Formula & Space group & Theory & Result \\
\hline
Na8Pd9Pb3 & R-3m & r2SCAN & formation enthalpy -0.3 eV/atom \\
NbBS & P6$_3$/mmc & r2SCAN+rVV10 & mean atomic volume 14 Å^3/atom \\